| formula | case | functional | remark | log10 of the reaction probability per collision from the gas (300 °C, if the layer doesn't block it) |
|---|---|---|---|---|
| reaction MoH2Cp2* → MoHCp2* + H* on Mo(321) precovered with 10.8 NH per nm² | 1.67 nm² cell | harmonic transition-state theory on rev-vdW-DF2 | this method missed its lab check on clean surfaces' barriers; no saddle, as the path falls straight to the products; may be too fast, as any rise to the separated fragments isn't counted | -1.6 |
| CH3CH2I(a) → C2H5(a) + I(a) on Ru(0001) precovered with 1.3 2,4-dimethylpentadienyl/nm² | 1.59 nm² cell, dmpd: 2,4-dimethylpentadienyl | harmonic transition-state theory on rev-vdW-DF2 | this method missed its lab check on clean surfaces' barriers; any barrier to entering the layer is left out; further bonds break past the saddle | 0.0 |